DFT results

Fe3Mn3Sn2 in P-6m2, No. 187, +3% (0001) biaxial strain / AM05 (remark: doubtful: the cell may not be fully relaxed) / net magnetization: 1.89 μB per atom
FeN in Fm-3m, No. 225 / PW91 (remark: not the ground state) / net magnetization: 1.07 μB per atom